According to PET-OMAD-S+D3(BJ) (machine-learned potential), Rb2KCsTe2 (P-3m1) (remark: without LO-TO splitting) has a top zone-centre optical mode of 120 cm^-1.